Calculated properties

- Mn2Co3Ga in Cmmm: r²SCAN ΔE_f -0.17 eV per atom